{"formula": "Pt5CdP", "sg": "P4/mmm", "xc": "SCAN", "E_form [eV per atom]": -0.4}
{"formula": "ordered Zn0.8Hg0.2S", "sg": "R3m", "xc": "BLYP", "E_form [eV per atom]": -0.8}
{"formula": "Li2SrPbBi2", "sg": "P-3m1", "xc": "SevenNet-l3i5 (machine-learned potential)", "E_form [eV per atom]": -0.5}
{"formula": "HfGeTe", "sg": "P4/nmm", "xc": "MS-PBEl", "E_form [eV per atom]": -0.7}
{"formula": "LaYAg2", "sg": "Amm2", "xc": "PBEsol", "E_form [eV per atom]": -0.3}
{"formula": "Sn3CdSSe3", "sg": "R3m", "xc": "LDA", "E_form [eV per atom]": -0.5}
{"formula": "Ir2PdGa3", "sg": "P4/mmm", "xc": "HSE06", "remark": "doubtful: it includes the strain energy of another functional's geometry", "E_form [eV per atom]": -0.6}
{"formula": "Ba2BN2H", "sg": "R-3m", "xc": "HSE06", "E_form [eV per atom]": -1.0}
{"formula": "WIr", "sg": "I4_1/amd", "xc": "r²SCAN", "E_form [eV per atom]": -0.1}
{"formula": "LaYRhGe", "sg": "Amm2", "xc": "PET-MAD-S 1.6 (machine-learned potential)", "E_form [eV per atom]": -0.9}
{"formula": "LaLuZrGa2", "sg": "I-4m2", "xc": "r2SCAN+SOC", "E_form [eV per atom]": -0.5}
{"formula": "K2AcAlSe4", "sg": "P2/m", "xc": "r²SCAN", "E_form [eV per atom]": -1.5}
{"formula": "In2Al2SbAs3", "sg": "P-4m2", "xc": "PET-OMat-S (machine-learned potential)", "E_form [eV per atom]": -0.3}
{"formula": "TiV2MoN4", "sg": "P3m1", "xc": "vdW-DF-cx", "remark": "doubtful: it includes the strain energy of another functional's geometry", "E_form [eV per atom]": -1.5}
{"formula": "Sc3PtZn3Si2", "sg": "P-62m", "xc": "LDA", "E_form [eV per atom]": -0.8}
{"formula": "W2GeSi3", "sg": "P4mm", "xc": "r²SCAN", "E_form [eV per atom]": -0.2}